Computed values

| Compound | Symmetry | System | Method | Calculated energy band gap [eV] | observed |
|---|---|---|---|---|---|
| TiAgInSn | Pmmm, No. 47 | - | GGA-PBEsol | 0.00 | - |
| SiGe | P6<sub>3</sub>/mmc, No. 194 | - | vdW-DF-cx | 0.00 | Si0.5Ge0.5 (alloy, amorphous): optical gap 1.43 eV (film, hydrogenated a-Si,Ge:H, about 50 at.% Ge, magnetron sputtered, Tauc plot) |
| WMoPd<sub>4</sub> | P4/mmm, No. 123 | - | GGA-PBEsol | 0.00 | - |
| zinc-blende ZnSe | F-43m, No. 216 | +3.6% shear strain between [110] and [001] | WC | 1.03 | unstrained ZnSe (cubic, F-43m): band gap 2.8 eV |
| BaYTe2F | P4/mmm | on the lattice of BaYSe2F | HSE | 1.07 | - |
| LaAuSe<sub>2</sub> | Pnnm, No. 58 | -4.5% biaxial strain in the (010) plane | MN15 | 3.39 | - |
| Mg<sub>2</sub>CdZnO<sub>4</sub> | Pmmm, No. 47 | - | r²SCAN | 1.53 | - |
| Cd<sub>3</sub>ZnTe<sub>4</sub> | I-42m, No. 121 | - | HSE | 1.62 | - |